First-principles data

formula; symmetry; functional; result
SmCu2Ge2; I4/mmm; r2SCAN, from the optical spectrum; free-carrier plasma energy 5.12 eV
CdMnAl4S8; P-4; r2SCAN+rVV10; "density 2.88 g/cc; decomposition energy ΔEd (compound minus competing phases) 12 meV/atom; cohesive energy 4.36 eV/atom"